First-principles data

## Sn3CdZnO8 (space group Cm), under uniaxial strain of +1.5% in the [010] direction
DFT-PBEsol results
remark: doubtful
mean electronic relative permittivity: 4.501
long-wavelength refractive index (mean over directions): 2.122